At the LDA on r2SCAN+rVV10 geometries level, a wurtzite Al0.67Sc0.33N(0001) capacitor with short-circuited Mo(110) electrodes (8 cation planes thick, ordered alloy with zigzag chains of the rarer cation, bcc Mo strained to fit the film, abrupt single-domain model, with Ru in place of the metal of the electrode's first plane at its top interface, polarized toward the top interface) (remark: the same calculation in HSE06 missed its lab check; an electrode reconstructed) shows a conduction-band offset from the electrode Fermi level (P away from the interface) of 0.79 eV, an E_C − E_F at the interface that the polarisation points towards of 1.04 eV, a depth of the valence-band maximum below the electrode Fermi level (P away from the interface) of 2.01 eV and a hole Schottky barrier height with polarization pointing toward the interface of 1.77 eV.

At the r2SCAN+rVV10 level, a single Si adatom on Rh(100) (remark: the program warned about an electronic state) shows a nearest-neighbour distance to Rh at the preferred adsorption site of 2.31 Å, an adatom height at the lowest-energy site, relative to the outermost atom of the clean surface of 1.29 Å, a QTAIM (Bader) charge at the minimum-energy site of 0.92 e and a Hirshfeld spin moment (absolute value) of the adsorbed atom at its global-minimum adsorption site of 0.00 Bohr magnetons.